Calculations on S substituting for C (site 4 of 4) in Ti4Ta3NbC8 (space group P-1) (1 in 16) with hybrid DFT (HSE06) (remark: doubtful: it includes the strain energy of another functional's geometry) yield a substitution energy of 1.0 eV.

With SCAN+rVV10, we obtain for the neutral indium vacancy (VIn) (site 3 of 4) in orthorhombic In7NP6 (space group Imm2) (vs. pure elements, 28 atoms/cell) (remark: doubtful: it includes the strain energy of another functional's geometry) an energy of formation of 4.7 eV.

With HISS, we obtain for a (001)-oriented orthorhombic TiPt4 surface (space group Imma) (film thickness 14.0 Å) a theoretical band gap of 0.0 eV.

With HISS, we obtain for P substituting for Se (site 1 of 2) in Zr6C2NSe3 (space group C2/m) (1 in 9) a density of electronic states g(E) within roughly 0.4 eV on either side of the Fermi level of 0.307 states/eV per atom.